Calculated properties

Calculations on a two-dimensional crystal of trigonal MoSSe [P-3m1] (1 layer) with r2SCAN+D3(BJ) yield a cleavage energy E_cl of 0.4 J/m².
Calculations on the tetragonal TaO2(1 1 0) surface [I4_1/amd] (5.7 Å film) with PBEsol yield an electronic DOS in a window of about ±0.2 eV centered on the Fermi energy of 0.377 states/eV per atom.
With PBEsol, we obtain for luzonite AlGa3As4 [P-43m] an average volume per atom of 23 Å3/atom.
With LAK, we obtain for a neutral H interstitial in spinel CdIn2O4 [Fd-3m] (28-atom cell, from the pure elements) (remark: doubtful: it includes the strain energy of another functional's geometry) an energy of formation of 1.2 eV.
Calculations on rock-salt NbC [Fm-3m] with r2SCAN yield an electronic DOS in a window of about ±0.4 eV centered on the Fermi energy of 0.349 states/eV per atom.
Calculations on rhombohedral Hf6ZrC7 [R-3m] with AM05 yield an electronic DOS in a window of about ±0.4 eV centered on the Fermi energy of 0.154 states/eV per atom.
With LDA, we obtain for the tetragonal Ga3AsSb2(1 0 0) surface [I-4m2] (6.3 Å film) a mean nearest-neighbour distance of 2.533 Å, a slab thickness d between the centres of the outermost atoms of 4.795 Å and a shortest nearest-neighbor distance of 2.436 Å.
Calculations on the (110) surface of Hf3CN2 [I4/mmm] (4.6 Å film) with r2SCAN yield an electronic DOS in a window of about ±0.2 eV centered on the Fermi energy of 0.440 states/eV per atom.
With PBE, we obtain for the (0 0 1) face of low cristobalite (SiO2) (5.3 Å film) an electron affinity χ of 4.6 eV. As measured, SiO2 (phase not stated) has an electron affinity of 0.9 eV.
With MS2, we obtain for V_Ge^0 (site 1 of 2) in 4H-GeC (under -2% of biaxial strain in the (0001) plane, 32-atom cell) (remark: doubtful: the moment doesn't fit the electron count, so bands are partly filled on this k-mesh) a net spin magnetisation per cell of 0.500 Bohr magnetons and a maximum local spin moment of 0.203 Bohr magnetons.
With PBEsol, we obtain for the monoclinic Si(1 1 0) surface [C2/m] (10.2 Å film, hydrogen-capped) an electron affinity χ of 3.5 eV.
Calculations on a (001) slab of Cu (about 11 Å thick, with Pd for the outermost Cu) with WC yield an electronic DOS in a window of about ±0.2 eV centered on the Fermi energy of 0.531 states/eV per atom.
Calculations on the CuPt-ordered InGaSb2(11-20) surface (4.4 Å film) with LDA yield a calculated E_g of 1.0 eV. In the lab, bulk Ga0.5In0.5Sb (alloy, F-43m) shows a band gap of 0.43 eV.
Calculations on zinc-blende AlAs with HSE06@PBE yield a calculated E_g (direct) of 2.756 eV. As measured, it has a smallest direct gap of 3.02 eV (zincblende, 300 K).
Calculations on the monoclinic Pt2Ni3(1 0 0) surface [C2/m] (7.5 Å film) with PBE yield a mean nearest-neighbour distance of 2.557 Å, a slab thickness d between the centres of the outermost atoms of 6.476 Å and a shortest nearest-neighbor distance of 2.534 Å.
Calculations on the cubic TiFeSb(1 1 0) surface [F-43m] (6.2 Å film) with PBEsol yield an electronic DOS in a window of about ±0.2 eV centered on the Fermi energy of 0.881 states/eV per atom, a spin polarisation near the Fermi level of -31.24 % and a maximum local spin moment of 1.570 Bohr magnetons.
With PET-OMat-S (machine-learned potential), we obtain for monoclinic Si2Se3S [C2] an isotropic aggregate V_S of 2.003 km/s and an elastic-constant Debye temperature T_D of 220.7 K.
With PBE+D3(BJ), we obtain for monoclinic BiSbSeSTe [Cm] a hole effective mass (harmonic mean over directions) of 0.272 m0 and a ΔH_mix relative to BiSbSe2Te (R3m) and BiSbS2Te (R3m) of 3.646 meV atom⁻¹.
With PET-MAD-S 1.6 (machine-learned potential), we obtain for the hexagonal Hf3Sb(0001) surface [P6_3/mmc] (7.7 Å film) a surface energy σ of 1.6 J/m².
Calculations on Pt_Cr in spinel CdCr2S4 (12.5% Pt) with WC (remark: doubtful: the moment doesn't fit the electron count, so bands are partly filled on this k-mesh) yield a net spin magnetisation per cell of 20.11 Bohr magnetons and a maximum local spin moment of 2.850 Bohr magnetons.
With PET-MAD-S 1.6 (machine-learned potential), we obtain for the monoclinic Hf3S4(0 0 1) surface [C2/m] (16.9 Å film) a surface energy σ of 0.6 J/m².
With PBE, we obtain for the monoclinic Li3Mg2(1 0 0) surface [C2/m] (7.2 Å film) an electronic DOS in a window of about ±0.2 eV centered on the Fermi energy of 0.586 states/eV per atom.
Calculations on the tetragonal K2PtH4(1 0 0) surface [I4/mmm] (8.5 Å film) with PBEsol yield an electron affinity χ of 2.4 eV.
Calculations on tetragonal Hf2TiZrO8 [P-42m] with PBEsol yield a highest Γ-point phonon frequency of the simulation cell of 730.2 cm⁻¹.
Calculations on TiSn2S6 [C2/m] with r2SCAN+D3(BJ) yield a hole effective mass (harmonic mean over directions) of 0.680 m0.
Calculations on the monoclinic Ni3Al4(1 1 0) surface [C2/m] (10.8 Å film) with PBEsol yield a surface energy σ of 1.7 J/m².
Calculations on a neutral Zr interstitial in ZrTiSe4 [P2/m] (under +2.4% of biaxial strain in the (100) plane, 24-atom cell, from the pure elements) with LDA (remark: doubtful: it includes the strain energy of another functional's geometry) yield an energy of formation of -2.2 eV.
Calculations on orthorhombic Li3Ag3Sn2 [Pmm2] with PBE yield a lattice constant a of 4.771 Å, a b-axis length of 6.133 Å and a unit-cell parameter c of 5.026 Å.
With r2SCAN+rVV10, we obtain for a sheet of Ge3SSeTe [P3m1] (1 layer) (remark: doubtful: it includes the strain energy of another functional's geometry) an enthalpy of formation of 0.0 eV/atom.
Calculations on the rhombohedral Mo2N(10-11) surface [R-3m] (4.9 Å film) with WC yield a WF of 4.0 eV. In the lab, Mo2N (phase not stated) shows a work function of 5.33 eV.
Calculations on the zircon-type ThSiO4(1 1 0) surface (12.6 Å film) with LDA yield an E_vac − E_VBM of 7.3 eV.
Calculations on trigonal InGaPAs [P3m1] with HSEsol yield a calculated E_g of 1.1 eV.